Simulation summary

Rh₄CoAl₃ intermetallic (P3m1, trigonal) / r2SCAN (remark: doubtful: it includes the strain energy of another functional's geometry) / heat of formation: -0.50 eV per atom
ordered Hf₀.₅Zr₀.₅C (Imma, orthorhombic) / PET-OMat-S (machine-learned potential) / heat of formation: -0.96 eV per atom
Sr3Ti2PbO9 (P4/mmm) / r2SCAN (remark: doubtful: it includes the strain energy of another functional's geometry) / heat of formation: -2.90 eV per atom
SrCaZrTiO6 (F-43m) / SCAN (remark: doubtful: it includes the strain energy of another functional's geometry) / heat of formation: -3.52 eV per atom
copper cobalt titanium oxide (CuCoTiO₄) (Imma, orthorhombic) / PBEsol / heat of formation: -1.82 eV per atom
iron gallium boride (Fe₂GaB₂) (Cmmm, orthorhombic) / r2SCAN (remark: doubtful: it includes the strain energy of another functional's geometry) / heat of formation: -0.14 eV per atom
MnPtNi (P3m1) / MACE-MPA-0 (machine-learned potential) (remark: not the ground state) / heat of formation: -0.07 eV per atom
barium tin hafnium oxide (BaSnHf₂O₆) (P4/mmm, tetragonal) / SevenNet-l3i5 (machine-learned potential) / heat of formation: -2.90 eV per atom